Q: What does PBEsol give for Gd-substituted wurtzite AlN (8.33% cation-site substitution) (stress-free, one quasi-random Al44Gd4N48 cell, single domain) (remark: not checked against measurements)?
A: The elastic constant C11 is 331 GPa, the elastic constant C12 is 135 GPa, the elastic constant C13 is 114 GPa, the elastic constant C33 is 307 GPa and the elastic constant C44 is 98 GPa.

Task: estimate the HSE06 result for Er-substituted wurtzite GaN (16.7% cation-site substitution) (stress-free, one quasi-random Ga40Er8N48 cell, single domain) (remark: not checked against measurements).
Answer: elastic constant C11 297 GPa, elastic constant C12 131 GPa, elastic constant C13 112 GPa, elastic constant C33 288 GPa and elastic constant C44 81 GPa

Task: estimate the PBEsol result for polar orthorhombic (Pca21) Hf₀.₅Zr₀.₅O₂ ((111) film at +3% biaxial strain, one quasi-random Hf16Zr16O64 cell, single domain, axis 1 the long one and 3 along the polarization as counted from fluorite) (remark: not checked against measurements).
Answer: elastic constant C11 243 GPa, elastic constant C22 352 GPa, elastic constant C33 355 GPa, elastic constant C23 101 GPa, elastic constant C13 58 GPa and elastic constant C12 77 GPa

Q: What does PBEsol give for polar o-ZrO₂ with 6.25% of the cations replaced by Y and 1.56% of the O sites left vacant as compensation ((111) film at -3% biaxial strain, one quasi-random Zr30Y2O63 cell, single domain, axis 1 the long one and 3 along the polarization as counted from fluorite) (remark: not checked against measurements)?
A: The elastic constant C11 is 387 GPa, the elastic constant C22 is 381 GPa, the elastic constant C33 is 368 GPa, the elastic constant C23 is 133 GPa, the elastic constant C13 is 155 GPa and the elastic constant C12 is 186 GPa.

Task: estimate the HSE06 result for Ca-substituted wurtzite ZnO (8.33% cation-site substitution) (stress-free, one quasi-random Zn44Ca4O48 cell, single domain) (remark: not checked against measurements).
Answer: elastic constant C11 200 GPa, elastic constant C12 116 GPa, elastic constant C13 103 GPa, elastic constant C33 187 GPa and elastic constant C44 41 GPa

Q: What does HSE06 give for GaN (wurtzite), Zn content 12.5% and Mo content 4.17% of cation sites (stress-free, one quasi-random Ga40Zn6Mo2N48 cell, single domain) (remark: not checked against measurements)?
A: The elastic constant C11 is 330 GPa, the elastic constant C12 is 128 GPa, the elastic constant C13 is 95 GPa, the elastic constant C33 is 342 GPa and the elastic constant C44 is 88 GPa.

Task: estimate the HSE06 result for Si-doped wurtzite ZnO with Si on 4.17% of cation sites and charge-compensating vacancies on 4.17% of cation sites (stress-free, one quasi-random Zn44Si2O48 cell, single domain) (remark: not checked against measurements).
Answer: elastic constant C11 187 GPa, elastic constant C12 101 GPa, elastic constant C13 87 GPa, elastic constant C33 195 GPa and elastic constant C44 40 GPa

Task: estimate the r2SCAN result for w-AlN:In with In at 8.33% of cation sites, located in every other (0001) cation plane (stress-free, Al44In4N48 cell, single domain) (remark: not checked against measurements).
Answer: elastic constant C11 384 GPa, elastic constant C12 134 GPa, elastic constant C13 104 GPa, elastic constant C33 374 GPa and elastic constant C44 113 GPa

Q: What does r2SCAN give for polar o-ZrO₂ with 6.25% of the cations replaced by Fe and 1.56% of the O sites left vacant as compensation (stress-free, one quasi-random Zr30Fe2O63 cell, single domain, axis 1 the long one and 3 along the polarization as counted from fluorite) (remark: not checked against measurements)?
A: The elastic constant C11 is 323 GPa, the elastic constant C22 is 374 GPa, the elastic constant C33 is 380 GPa, the elastic constant C23 is 128 GPa, the elastic constant C13 is 98 GPa and the elastic constant C12 is 127 GPa.

Q: What does r2SCAN give for wurtzite ZnO with Al on 12.5% of the cation sites and compensating vacancies on 6.25% of the cation sites (stress-free, one quasi-random Zn39Al6O48 cell, single domain) (remark: not checked against measurements)?
A: The elastic constant C11 is 189 GPa, the elastic constant C12 is 108 GPa, the elastic constant C13 is 93 GPa, the elastic constant C33 is 189 GPa and the elastic constant C44 is 39 GPa.

Task: estimate the HSE06 result for polar orthorhombic (Pca21) HfO2 with Lu on 12.5% of the cation sites and Nb on 12.5% of the cation sites (stress-free, one quasi-random Hf24Lu4Nb4O64 cell, single domain, axis 1 the long one and 3 along the polarization as counted from fluorite) (remark: not checked against measurements).
Answer: elastic constant C11 314 GPa, elastic constant C22 392 GPa, elastic constant C33 387 GPa, elastic constant C23 122 GPa, elastic constant C13 85 GPa and elastic constant C12 115 GPa

Q: What does LDA give for Gd–Ge co-doped polar o-phase Hf₀.₅Zr₀.₅O₂ (Pca2_1) with Gd on 12.5% and Ge on 6.25% of cation sites, compensated by vacancies on 3.12% of O sites (stress-free, one quasi-random Hf13Zr13Gd4Ge2O62 cell, single domain, axis 1 the long one and 3 along the polarization as counted from fluorite) (remark: not checked against measurements)?
A: The elastic constant C11 is 330 GPa, the elastic constant C22 is 366 GPa, the elastic constant C33 is 363 GPa, the elastic constant C23 is 129 GPa, the elastic constant C13 is 121 GPa and the elastic constant C12 is 141 GPa.

Task: estimate the LDA result for Ga-substituted wurtzite Al₀.₇₅Sc₀.₂₅N (16.7% cation-site substitution) ((0001) film at -2% biaxial strain, one quasi-random Al28Sc12Ga8N48 cell, single domain) (remark: not checked against measurements).
Answer: elastic constant C11 341 GPa, elastic constant C12 170 GPa, elastic constant C13 139 GPa, elastic constant C33 301 GPa and elastic constant C44 83 GPa

Task: estimate the PBEsol result for Al₀.₇₅Sc₀.₂₅N (wurtzite), Ca content 4.17% and Zr content 4.17% of cation sites (stress-free, one quasi-random Al32Sc12Zr2Ca2N48 cell, single domain) (remark: not checked against measurements).
Answer: elastic constant C11 282 GPa, elastic constant C12 145 GPa, elastic constant C13 128 GPa, elastic constant C33 202 GPa and elastic constant C44 91 GPa

Task: estimate the r2SCAN+rVV10 result for La-substituted wurtzite AlN (33.3% cation-site substitution) ((0001) film at 0% biaxial strain, one quasi-random Al32La16N48 cell, single domain) (remark: not checked against measurements).
Answer: elastic constant C11 201 GPa, elastic constant C12 114 GPa, elastic constant C13 102 GPa, elastic constant C33 239 GPa and elastic constant C44 43 GPa

Task: estimate the r2SCAN+rVV10 result for Ce-substituted Pca2₁ Hf₀.₅Zr₀.₅O₂, 6.25% of cation sites ((111) film at -3% biaxial strain, one quasi-random Hf15Zr15Ce2O64 cell, single domain, axis 1 the long one and 3 along the polarization as counted from fluorite) (remark: not checked against measurements).
Answer: elastic constant C11 438 GPa, elastic constant C22 416 GPa, elastic constant C33 386 GPa, elastic constant C23 144 GPa, elastic constant C13 148 GPa and elastic constant C12 190 GPa

Task: estimate the PBEsol result for GaN (wurtzite), Zn content 25% and Si content 25% of cation sites (stress-free, one quasi-random Ga24Zn12Si12N48 cell, single domain) (remark: not checked against measurements).
Answer: elastic constant C11 335 GPa, elastic constant C12 128 GPa, elastic constant C13 100 GPa, elastic constant C33 380 GPa and elastic constant C44 90 GPa

Q: What does LDA give for polar o-Hf₀.₅Zr₀.₅O₂ co-doped on the cation sublattice with Al (6.25%) and Ta (6.25%) ((001) film at -2% biaxial strain, one quasi-random Hf14Zr14Al2Ta2O64 cell, single domain, axis 1 the long one and 3 along the polarization as counted from fluorite) (remark: not checked against measurements)?
A: The elastic constant C11 is 457 GPa, the elastic constant C22 is 404 GPa, the elastic constant C33 is 412 GPa, the elastic constant C23 is 157 GPa, the elastic constant C13 is 144 GPa and the elastic constant C12 is 204 GPa.

Task: estimate the PBEsol result for Sn-substituted Pca2₁ HfO₂, 25% of cation sites (stress-free, one quasi-random Hf24Sn8O64 cell, single domain, axis 1 the long one and 3 along the polarization as counted from fluorite) (remark: not checked against measurements).
Answer: elastic constant C11 194 GPa, elastic constant C22 360 GPa, elastic constant C33 343 GPa, elastic constant C23 103 GPa, elastic constant C13 26 GPa and elastic constant C12 80 GPa

Task: estimate the HSE06 result for polar o-Hf₀.₇₅Zr₀.₂₅O₂ with 3.12% of the cations replaced by Sr and 1.56% of the O sites left vacant as compensation (stress-free, one quasi-random Hf23Zr8SrO63 cell, single domain, axis 1 the long one and 3 along the polarization as counted from fluorite) (remark: not checked against measurements).
Answer: elastic constant C11 356 GPa, elastic constant C22 393 GPa, elastic constant C33 391 GPa, elastic constant C23 126 GPa, elastic constant C13 104 GPa and elastic constant C12 136 GPa

Q: What does LDA give for polar orthorhombic (Pca21) ZrO2 with Y on 12.5% of the cation sites and Nb on 12.5% of the cation sites (stress-free, one quasi-random Zr24Y4Nb4O64 cell, single domain, axis 1 the long one and 3 along the polarization as counted from fluorite) (remark: not checked against measurements)?
A: The elastic constant C11 is 369 GPa, the elastic constant C22 is 375 GPa, the elastic constant C33 is 349 GPa, the elastic constant C23 is 127 GPa, the elastic constant C13 is 118 GPa and the elastic constant C12 is 153 GPa.

Task: estimate the LDA result for polar o-HfO₂ with 6.25% of the cations replaced by La and 1.56% of the O sites left vacant as compensation (stress-free, one quasi-random Hf30La2O63 cell, single domain, axis 1 the long one and 3 along the polarization as counted from fluorite) (remark: not checked against measurements).
Answer: elastic constant C11 390 GPa, elastic constant C22 380 GPa, elastic constant C33 376 GPa, elastic constant C23 133 GPa, elastic constant C13 128 GPa and elastic constant C12 157 GPa

Task: estimate the LDA result for polar o-Hf₀.₅Zr₀.₅O₂ with 12.5% of the cations replaced by Y and 3.12% of the O sites left vacant as compensation ((111) film at -2% biaxial strain, one quasi-random Hf14Zr14Y4O62 cell, single domain, axis 1 the long one and 3 along the polarization as counted from fluorite) (remark: not checked against measurements).
Answer: elastic constant C11 388 GPa, elastic constant C22 409 GPa, elastic constant C33 408 GPa, elastic constant C23 154 GPa, elastic constant C13 153 GPa and elastic constant C12 178 GPa

Q: What does r2SCAN give for polar orthorhombic (Pca21) Hf0.5Zr0.5O2 with Te on 3.12% of the cation sites (stress-free, one quasi-random Zr16Hf15TeO64 cell, single domain, axis 1 the long one and 3 along the polarization as counted from fluorite) (remark: not checked against measurements)?
A: The elastic constant C11 is 361 GPa, the elastic constant C22 is 389 GPa, the elastic constant C33 is 382 GPa, the elastic constant C23 is 126 GPa, the elastic constant C13 is 106 GPa and the elastic constant C12 is 140 GPa.

Task: estimate the r2SCAN+rVV10 result for Lu-substituted wurtzite Al₀.₇₅Sc₀.₂₅N (2.08% cation-site substitution) (stress-free, one quasi-random Al35Sc12LuN48 cell, single domain) (remark: not checked against measurements).
Answer: elastic constant C11 325 GPa, elastic constant C12 147 GPa, elastic constant C13 130 GPa, elastic constant C33 245 GPa and elastic constant C44 104 GPa

Q: What does r2SCAN give for polar o-ZrO₂ with 6.25% of the cations replaced by Ga and 1.56% of the O sites left vacant as compensation (stress-free, one quasi-random Zr30Ga2O63 cell, single domain, axis 1 the long one and 3 along the polarization as counted from fluorite) (remark: not checked against measurements)?
A: The elastic constant C11 is 301 GPa, the elastic constant C22 is 376 GPa, the elastic constant C33 is 387 GPa, the elastic constant C23 is 129 GPa, the elastic constant C13 is 93 GPa and the elastic constant C12 is 117 GPa.

Q: What does r2SCAN give for Al–Si co-doped polar o-phase HfO₂ (Pca2_1) with Al on 6.25% and Si on 3.12% of cation sites, compensated by vacancies on 1.56% of O sites (stress-free, one quasi-random Hf29Al2SiO63 cell, single domain, axis 1 the long one and 3 along the polarization as counted from fluorite) (remark: not checked against measurements)?
A: The elastic constant C11 is 273 GPa, the elastic constant C22 is 394 GPa, the elastic constant C33 is 402 GPa, the elastic constant C23 is 136 GPa, the elastic constant C13 is 79 GPa and the elastic constant C12 is 112 GPa.

Task: estimate the r2SCAN+rVV10 result for AlN (wurtzite), Li content 4.17% and V content 4.17% of cation sites (stress-free, one quasi-random Al44Li2V2N48 cell, single domain) (remark: not checked against measurements).
Answer: elastic constant C11 377 GPa, elastic constant C12 136 GPa, elastic constant C13 107 GPa, elastic constant C33 340 GPa and elastic constant C44 114 GPa

Task: estimate the r2SCAN+rVV10 result for Sc-substituted wurtzite GaN (50% cation-site substitution) ((0001) film at -2% biaxial strain, one quasi-random Ga24Sc24N48 cell, single domain) (remark: not checked against measurements).
Answer: elastic constant C11 275 GPa, elastic constant C12 156 GPa, elastic constant C13 135 GPa, elastic constant C33 203 GPa and elastic constant C44 68 GPa

Task: estimate the LDA result for polar o-ZrO₂ co-doped on the cation sublattice with Lu (6.25%) and Nb (6.25%) (stress-free, one quasi-random Zr28Lu2Nb2O64 cell, single domain, axis 1 the long one and 3 along the polarization as counted from fluorite) (remark: not checked against measurements).
Answer: elastic constant C11 394 GPa, elastic constant C22 387 GPa, elastic constant C33 367 GPa, elastic constant C23 132 GPa, elastic constant C13 126 GPa and elastic constant C12 162 GPa

Q: What does r2SCAN+rVV10 give for polar o-ZrO₂ with 6.25% of the cations replaced by Sr and 3.12% of the O sites left vacant as compensation ((111) film at 0% biaxial strain, one quasi-random Zr30Sr2O62 cell, single domain, axis 1 the long one and 3 along the polarization as counted from fluorite) (remark: not checked against measurements)?
A: The elastic constant C11 is 339 GPa, the elastic constant C22 is 334 GPa, the elastic constant C33 is 340 GPa, the elastic constant C23 is 112 GPa, the elastic constant C13 is 108 GPa and the elastic constant C12 is 134 GPa.

Q: What does LDA give for polar orthorhombic (Pca21) Hf0.5Zr0.5O2 with Sr on 9.38% of the cation sites and compensating vacancies on 4.69% of the O sites (stress-free, one quasi-random Zr15Hf14Sr3O61 cell, single domain, axis 1 the long one and 3 along the polarization as counted from fluorite) (remark: not checked against measurements)?
A: The elastic constant C11 is 312 GPa, the elastic constant C22 is 347 GPa, the elastic constant C33 is 353 GPa, the elastic constant C23 is 131 GPa, the elastic constant C13 is 128 GPa and the elastic constant C12 is 142 GPa.